Calculated properties

formula; space group; case; functional; unpaired electrons outside 4f shells (charge +2); unpaired electrons outside 4f shells (charge -1); unpaired electrons outside 4f shells (charge -2)
ferroelectric lithium tantalate; R3c; Er_Ta center; r²SCAN; 0.0; 1; 0.0